Calculations on Ca2GeSe3 in Immm, no. 71 with r2SCAN+rVV10 yield a bulk modulus B0 of 57 GPa. With r2SCAN+rVV10, we obtain for Y6GeTe5 in C2/m, no. 12 a bulk modulus B0 of 65 GPa.